r2SCAN+rVV10 gives an isolated GeO₂(100) slab of 4 cation planes built from the α-PbO₂-like Pbcn phase (clean slab, indexed to a 4.3 × 5.3 × 4.8 Å bulk cell) (remark: not checked against measurements) a surface stress along the cell's 4.77 Å edge (positive if tensile) of -4.41 N/m, a surface stress perpendicular to the cell's 4.77 Å edge (positive if tensile) of -1.79 N/m and a magnitude of the shear surface stress along the cell's 4.77 Å edge of 0.00 N/m.